Task: estimate the hybrid DFT (HSE06) result for ZnHfS2O [Cc] (remark: doubtful: the cell and its end members may not have kept one structure).
Answer: excess enthalpy over a mechanical mixture of R3c ZnHfO3 and R3c ZnHfS3 2.845 meV per atom